First-principles data

Q: What does rev-vdW-DF2 give for a single In-for-Mo substitution 2.4 Å under the terminating Si plane of Mo3Si(110)?
A: The h_In above the clean-surface top atomic plane is -2.30 Å, the In displacement from the ideal lattice site is 0.09 Å, the nearest-neighbor In–Si distance is 2.58 Å, the nearest-neighbor In–Mo distance is 2.63 Å, the Bader effective charge of In is 0.17 e and the maximum atomic displacement d_max in the host is 0.26 Å.

Task: estimate the rev-vdW-DF2 result for the In_Ni defect at a site 4.0 Å under the (111) surface of ferromagnetically ordered Ni.
Answer: h_In above the clean-surface top atomic plane -3.95 Å, In displacement from the ideal lattice site 0.06 Å, nearest-neighbor In–Ni distance 2.52 Å, Bader effective charge of In 0.50 e, change in the slab's magnetic moment -2.3 μB and maximum atomic displacement d_max in the host 0.16 Å

Task: estimate the rev-vdW-DF2 result for the NiSi(111) slab with one In atom substituted at the Si site 4.9 Å below its Ni/Si-terminated surface (axes chosen so that b < a < c).
Answer: h_In above the clean-surface top atomic plane -4.80 Å, In displacement from the ideal lattice site 0.16 Å, nearest-neighbor In–Ni distance 2.50 Å, nearest-neighbor In–Si distance 2.78 Å, Bader effective charge of In 0.51 e and maximum atomic displacement d_max in the host 0.34 Å

Q: What does rev-vdW-DF2 give for one In dopant at a first-layer Mo lattice site of the Mo(100) slab?
A: The h_In above the clean-surface top atomic plane is 0.50 Å, the In displacement from the ideal lattice site is 0.54 Å, the nearest-neighbor In–Mo distance is 2.97 Å, the Bader effective charge of In is -0.06 e and the maximum atomic displacement d_max in the host is 0.23 Å.

Q: What does rev-vdW-DF2 give for In substituting for one Rh atom 0.7 Å beneath the stepped Rh(211) surface?
A: The h_In above the clean-surface top atomic plane is -0.19 Å, the In displacement from the ideal lattice site is 0.56 Å, the nearest-neighbor In–Rh distance is 2.74 Å, the Bader effective charge of In is 0.60 e and the maximum atomic displacement d_max in the host is 0.05 Å.

Task: estimate the rev-vdW-DF2 result for In in place of one Al atom 5.8 Å below the Al-terminated RuAl(100) surface.
Answer: h_In above the clean-surface top atomic plane -5.76 Å, In displacement from the ideal lattice site 0.03 Å, nearest-neighbor In–Ru distance 2.66 Å, nearest-neighbor In–Al distance 3.01 Å, Bader effective charge of In 0.46 e and maximum atomic displacement d_max in the host 0.10 Å

Q: What does rev-vdW-DF2 give for In in place of one Ta atom 4.2 Å below the Si-terminated TaSi2(10-12) surface?
A: The h_In above the clean-surface top atomic plane is -4.04 Å, the In displacement from the ideal lattice site is 0.12 Å, the nearest-neighbor In–Si distance is 2.73 Å, the nearest-neighbor In–Ta distance is 3.07 Å, the Bader effective charge of In is 0.39 e and the maximum atomic displacement d_max in the host is 0.29 Å.

Q: What does rev-vdW-DF2 give for In substituting for one Cu atom at a depth of 5.4 Å in Cu(100)?
A: The h_In above the clean-surface top atomic plane is -5.28 Å, the In displacement from the ideal lattice site is 0.08 Å, the nearest-neighbor In–Cu distance is 2.61 Å, the Bader effective charge of In is 0.37 e and the maximum atomic displacement d_max in the host is 0.18 Å.

Q: What does rev-vdW-DF2 give for a single In-for-Nb substitution 3.3 Å under the terminating Si plane of NbSi2(10-12)?
A: The h_In above the clean-surface top atomic plane is -3.01 Å, the In displacement from the ideal lattice site is 0.29 Å, the nearest-neighbor In–Si distance is 2.75 Å, the nearest-neighbor In–Nb distance is 3.14 Å, the Bader effective charge of In is 0.36 e and the maximum atomic displacement d_max in the host is 0.80 Å.

Q: What does rev-vdW-DF2 give for In substituting for one Ir atom 2.2 Å beneath the stepped Ir(211) surface?
A: The h_In above the clean-surface top atomic plane is -2.26 Å, the In displacement from the ideal lattice site is 0.01 Å, the nearest-neighbor In–Ir distance is 2.69 Å, the Bader effective charge of In is 0.92 e and the maximum atomic displacement d_max in the host is 0.09 Å.